## ZrHfSi2 (Pmmm), constrained to the ZrTiSi2 lattice
GGA-PBE results
N(E) within ~0.2 eV of EF: 0.405 states/eV per atom
average band velocity magnitude at EF: 5.420 10⁵ m/s

## TiSi (Cmmm)
GGA-PBEsol results
N(E) within ~0.2 eV of EF: 0.540 states/eV per atom

## Fe4Co3Ni (Cmmm), [010] axis strained uniaxially by +0.75%
GGA-PBE results
N(E) within ~0.2 eV of EF: 1.031 states/eV per atom
spin polarization near the Fermi level: -70.69 %
largest atomic spin magnetic moment: 2.762 Bohr magnetons
strain energy Es: 0.164 meV per atom
axial stress under uniaxial loading (tensile positive): 0.581 GPa

## Sr2TiNbO6 (P4/mmm)
GGA-PBE results
N(E) within ~0.2 eV of EF: 0.222 states/eV per atom

## tetragonal CsO2, +1% (001) biaxial strain
DFT-LDA results
N(E) within ~0.2 eV of EF: 2.093 states/eV per atom
average band velocity magnitude at EF: 1.071 10⁵ m/s
strain energy Es: 1.038 meV per atom
mean in-plane stress (negative in compression): 0.747 GPa

## β′-MgAg, +1.5% (001) biaxial strain
GGA-PBEsol results
N(E) within ~0.2 eV of EF: 0.283 states/eV per atom
average band velocity magnitude at EF: 12.52 10⁵ m/s

## VSe2 (P-3m1)
GGA-PBE results
remark: not the ground state
N(E) within ~0.2 eV of EF: 0.716 states/eV per atom
average band velocity magnitude at EF: 3.258 10⁵ m/s
spin polarization near the Fermi level: 0.69 %
largest atomic spin magnetic moment: 0.287 Bohr magnetons

## AlP3N4 (Pmm2)
DFT-LDA results
N(E) within ~0.2 eV of EF: 0.279 states/eV per atom